Simulation summary

Crystal & Case & Theory & Remark & Result \\
\hline
elementary step Al(CH$_{3}$)F* → AlF* + CH$_{3}$* on RuAl(110) with mixed Al/Ru termination & - & optB88-vdW//rev-vdW-DF2 & the same calculation in rev-vdW-DF2 missed its lab check; no saddle, as the path falls straight to the products & proposed-path barrier height above the adsorbed initial state 0.01 eV \\
reaction Al(hfac)(CH3)2* → Al(CH3)2* + hfac* on Al/Cu-terminated θ-CuAl2(101) & hfac: hexafluoroacetylacetonate & rev-vdW-DF2 & this method missed its lab check; no saddle, and the path may rise further & proposed-path barrier height above the adsorbed initial state 0.82 eV; apparent activation energy along the proposed path, relative to the reactant in the gas phase -0.94 eV \\
dissociation of adsorbed SiBr$_{3}$I into adsorbed SiBr$_{3}$ and I on Si/Ti-terminated C54 TiSi$_{2}$(131) (a < b < c setting) & - & RPBE//rev-vdW-DF2 & an adsorbate has partly split; it probably has a faster way to split; no saddle, as the path falls straight to the products; the top lies below the separated reactants or products & proposed-path barrier height above the adsorbed initial state -0.02 eV \\
Ni(PF$_{3}$)$_{2}$* → Ni(PF$_{3}$)* + PF$_{3}$* on Al-terminated NiAl(100) & - & rev-vdW-DF2 & this method missed its lab check; the barrier may be far too high, as the top wasn't joined to the reactant; no saddle, as the path falls straight to the products & proposed-path barrier height above the adsorbed initial state 0.56 eV \\
reaction Ru(dmbd)(CO)3* → Ru(dmbd)(CO)2* + CO* on Ru(10-15) precovered with 5.9 NH per nm² & 1.69 nm² cell, dmbd: 2,3-dimethylbutadiene & RPBE//rev-vdW-DF2 & the layer rearranges into a higher form than its reference, and a lower one may exist; an adsorbed state may be short-lived; the barrier may be far too high, as the path may not begin at the reactant's lowest pose; the search may have missed a lower arrangement of the layer; the barrier may be far too high, as the top wasn't joined to the reactant; no saddle, as the path falls straight to the products & proposed-path barrier height above the adsorbed initial state 0.14 eV \\
decomposition of N$_{2}$O* to N$_{2}$* + O* on the (110) surface of molybdenum precovered with ethylbenzene at 1.7 molecules per square nanometer & 1.75 nm² cell, PhEt: ethylbenzene & r2SCAN+rVV10//rev-vdW-DF2 & the same calculation in rev-vdW-DF2 missed its lab check on clean surfaces' barriers; it may split as it lands; the layer rearranges into a higher form than its reference, and a lower one may exist; the search may have missed a lower arrangement of the layer; no saddle was found on the path & proposed-path barrier height above the adsorbed initial state 0.10 eV \\
reaction AlCpI* → AlI* + (Cp)* on Al-terminated Ni2Al3(10-11) & - & rev-vdW-DF2 & this method missed its lab check; the barrier may be far too high, as the top wasn't joined to the reactant; no saddle, as the path falls straight to the products & proposed-path barrier height above the adsorbed initial state 0.28 eV \\
the reaction Ni(CO)* → Ni* + CO* on Ni/Si-terminated NiSi(010) (axes b < a < c) & - & rev-vdW-DF2 & this method missed its lab check; the surface itself rearranges; no saddle was found on the path & proposed-path barrier height above the adsorbed initial state 0.49 eV \\